Computed values

N12 run on orthorhombic V2O5 (Pmmn), substitutional Ni impurity at the vanadium site, site fraction 1/8 finished: calculated gap between filled and empty levels = 0.301 eV